DFT results

| crystal | space group | system | functional | remark | result |
|---|---|---|---|---|---|
| AgZrHf | I4mm, No. 107 | (100) face, 6.4-Å-thick slab | MACE-MPA-0 (machine-learned potential) | - | surface energy 1.65 J/m2 |
| Sn$_{6}$Au$_{2}$Pd | C2/m, No. 12 | - | DFT-r2SCAN | - | density of states within about 0.2 eV of the Fermi level 0.378 states/eV per atom |
| CaSi3 | I4/mmm | Ti substituting for Ca (17-fold site), 1 in 16 | DFT-HSE06 | - | density of states within about 0.4 eV of the Fermi level 0.293 states/eV per atom |
| PdPt$_{2}$V | P4/mmm, No. 123 | - | r²SCAN+rVV10 | - | density of states within about 0.4 eV of the Fermi level 0.892 states/eV per atom; spin polarisation near the Fermi level 61.15 %; largest spin moment on one atom 1.654 μB |
| BiAuAs | P2$_{1}$3, No. 198 | - | BEEF-vdW | doubtful: it includes the strain energy of another functional's geometry | formation energy 0.07 eV/atom |
| YSrF$_{5}$ | C2/c, No. 15 | Cl at the F position (2-fold site), sublattice concentration 1/20 | DFT-HSE06 | - | substitution energy 2.90 eV |
| FrNa2SbS4 | I-42m | P substituting for Sb, 1 in 4 | DFT-HSE06 | doubtful: it includes the strain energy of another functional's geometry | substitution energy -0.69 eV |
| ZrIrCuAl | F-43m | - | PET-OMat-S (machine-learned potential) | - | shear modulus (Hill average) 25.26 GPa; Young's modulus (Hill average) 71.97 GPa; elastic constant C11 178.2 GPa; elastic constant C12 149.7 GPa; elastic constant C44 37.01 GPa; Poisson's ratio (Hill average) 0.425 |
| Sn$_{2}$V | - | thin (0001)-oriented layer, slab thickness of about 7 Å | DFT-r2SCAN | doubtful | work function 4.25 eV |
| CrLaSe$_{3}$ | Pnma, No. 62 | (010) face, 5.9-Å-thick slab | DFT-r2SCAN | - | largest spin moment on one atom 3.177 μB |
| Li$_{2}$H$_{6}$PtO$_{6}$ | P$\bar{3}$, No. 147 | free-standing 2D crystal, N = 2 layers | HSE06+D3 | - | calculated smallest direct gap 4.834 eV |
| Al$_{7}$Zn$_{2}$ | P$\bar{3}$1m, No. 162 | Ni at the Zn position, sublattice concentration 1/6 | DFT-r2SCAN | - | lattice constant a 4.832 Å; lattice constant c 6.864 Å; mean distance from the doped site to its 12 nearest neighbours 2.733 Å; change in volume per atom -1.910 % |
| BiLi$_{2}$CsBr$_{6}$ | R$\bar{3}$, No. 148 | (11$\bar{2}$0) face, 6.9-Å-thick slab | r²SCAN+rVV10 | - | electron affinity 3.58 eV |
| CoRh$_{2}$Se$_{6}$ | C2/m, No. 12 | (110) face, 14.3-Å-thick slab | DFT-r2SCAN | - | mean distance to the nearest neighbour 2.385 Å; distance between the film's outermost nuclei 13.74 Å; shortest distance between two atoms 2.279 Å |
| In2Ga2Se5Te | Cm | sheet, 2 layers | r²SCAN+D3(BJ) | doubtful: the gap is so narrow that the bands may be crossed or inverted | calculated band gap 0.05 eV |
| YAu2Ga2 | I4/mmm | (100) surface, 7.9 Å film | DFT (LDA) | - | density of states within about 0.2 eV of the Fermi level 0.603 states/eV per atom |
| Ni$_{3}$Ta | R$\bar{3}$m, No. 166 | (0001) face, 19.2-Å-thick slab | r²SCAN+rVV10 | - | density of states within about 0.2 eV of the Fermi level 0.392 states/eV per atom |
| Pt$_{8}$Mg | I4/mmm, No. 139 | Cu at the Pt position (next to 1 Mg and 11 Pt), sublattice concentration 1/24 | DFT-HSE06 | - | density of states within about 0.4 eV of the Fermi level 0.689 states/eV per atom |
| WV | Pm$\bar{3}$m, No. 221 | - | DFT-PBEsol | - | density of states within about 0.4 eV of the Fermi level 0.880 states/eV per atom |
| Ru$_{5}$Mo$_{2}$ | R$\bar{3}$m, No. 166 | - | DFT-r2SCAN | - | volume 14.2 Å³/atom |
| Ca2Pt3Cu | R-3m | - | SevenNet-0 (machine-learned potential) | - | volume 18.6 Å³/atom |
| Cu$_{12}$Ca | C2/m, No. 12 | neutral interstitial C atom, supercell of 26 atoms | DFT-r2SCAN | - | largest shift of a host atom 0.107 Å |
| NiVZr | Amm2, No. 38 | neutral Ni-site vacancy (next to 2 Ni, 4 V and 6 Zr), supercell of 36 atoms | r²SCAN+rVV10 | - | density of states within about 0.4 eV of the Fermi level 1.124 states/eV per atom |
| CuNiTe | - | thin (001)-oriented layer, ~12 Å thick, indexed on the ordered crystal's axes, outermost Cu replaced by Mn | DFT-PBEsol | - | mean distance to the nearest neighbour 2.553 Å; height between the outermost atoms 9.439 Å; distance from a replaced site to the nearest atom of the rest of the film 2.505 Å |
| MoTa$_{3}$N$_{4}$ | P2/m, No. 10 | (110) face, 5.0-Å-thick slab | DFT-HSE06 | doubtful: it includes the strain energy of another functional's geometry | surface energy 2.26 J/m2 |
| MnSiGe | Fmm2, No. 42 | - | HSE12s | doubtful: it includes the strain energy of another functional's geometry | energy of mixing from MnSi2 and MnGe2 in the I4/mmm structure 80.07 meV/atom |
| ZrGe$_{2}$N$_{4}$ | Cc, No. 9 | Sc at the Zr position, sublattice concentration 1/4 | DFT-PBEsol | - | net spin moment of the cell 1 μB; largest spin moment on one atom 0.222 μB |
| PdZrSb | Pnma, No. 62 | - | r²SCAN+SOC | - | density of states within about 0.4 eV of the Fermi level 0.470 states/eV per atom |
| PdNiCu2 | R-3m | (10-10) surface, 4.5 Å film | DFT-HSE06 | doubtful: it includes the strain energy of another functional's geometry | surface energy 1.50 J/m2 |
| ZnMg$_{5}$O$_{6}$ | P$\bar{4}$m2, No. 115 | (110) face, 11.9-Å-thick slab | DFT-HSE06 | - | calculated smallest direct gap 3.637 eV |
| Mo4BSi | P4/mcc | (101) surface, 9.2 Å film | DFT-HSE06 | - | work function 4.24 eV |
| Ag$_{5}$Au | P4/mmm, No. 123 | (110) face, 8.1-Å-thick slab | r²SCAN+D3(BJ)+SOC | doubtful | density of states within about 0.2 eV of the Fermi level 0.308 states/eV per atom |